With r²SCAN+rVV10, we obtain for the (10-10) surface of LiAl5 (space group P6/mmm) a surface energy σ of 0.8 J m-2.

Calculations on the (112) surface of Cu2Te3 (space group C2/m) with optB86b-vdW yield a surface energy σ of 0.4 J m-2.

With r²SCAN, we obtain for the (111) surface of ScIn7Si8O28 (space group C2) a surface energy σ of 1.1 J m-2.

Calculations on the (01-2) surface of Li2Mn5Si5O16 (space group P1) with r²SCAN+U (remark: may be polar) yield a surface energy σ of 1.0 J m-2.

Calculations on the (0001) surface of Li12Cd6In (space group R-3) with r²SCAN yield a surface energy σ of 0.6 J m-2.

Calculations on the (331) surface of ScPt2Sn (space group Fm-3m) with r²SCAN yield a surface energy σ of 1.1 J m-2.

With r²SCAN, we obtain for the (411) surface of V5Ge3 (space group I4/mcm) a surface energy σ of 2.0 J m-2.

Calculations on the (11-3) surface of HfZr4O (space group C2/c) with r²SCAN+rVV10 yield a surface energy σ of 2.2 J m-2.

With r²SCAN, we obtain for the (110) surface of LiWRu2 (space group Fm-3m) a surface energy σ of 2.6 J m-2.

With r²SCAN, we obtain for the (11-22) surface of Mo2Ni3Si (space group P6_3/mmc) a surface energy σ of 2.9 J m-2.

Calculations on the (010) surface of La2Ti2O7 (space group Cmc21) with r²SCAN yield a surface energy σ of 0.7 J m-2.

Calculations on the (210) surface of Ag2Ga2Te3S (space group C2) with r²SCAN+rVV10 yield a surface energy σ of 0.5 J m-2.

Calculations on the (111) surface of half-Heusler MgPtSb (space group F-43m) with r²SCAN yield a surface energy σ of 0.9 J m-2.

With r²SCAN, we obtain for the (211) surface of Nb3Al3C (space group Fd-3m) a surface energy σ of 2.2 J m-2.

Calculations on the (100) surface of Bi2TiO5 (space group Cmc2_1) with r²SCAN yield a surface energy σ of 0.8 J m-2.

Calculations on the (20-1) surface of Ti4GeSi7 (space group P-1) with r²SCAN yield a surface energy σ of 1.6 J m-2.

Calculations on the (110) surface of ScRu2Sb (space group Fm-3m) with r²SCAN+rVV10 yield a surface energy σ of 2.1 J m-2.

With r²SCAN, we obtain for the (11-22) surface of HfZr (space group P-6m2) a surface energy σ of 2.0 J m-2.

With GGA-PBEsol, we obtain for the (011) surface of HfZnAl (space group Imma) a surface energy σ of 1.9 J m-2.

With r²SCAN, we obtain for the (210) surface of Rh2Ge (space group Pnma) a surface energy σ of 1.7 J m-2.

Calculations on the (010) surface of Zr4N (space group Cmce) with r²SCAN yield a surface energy σ of 1.7 J m-2.

With r²SCAN, we obtain for the (001) surface of AgCuSe2 (space group P42/ncm) a surface energy σ of 0.3 J m-2.

Calculations on the (100) surface of Zr2CoCuSn2 (space group I-42d) (NSP calculation) with r²SCAN yield a surface energy σ of 1.9 J m-2.

Calculations on the (11-21) surface of NaSr17Cu18P18 (space group P-3m1) with r²SCAN yield a surface energy σ of 1.0 J m-2.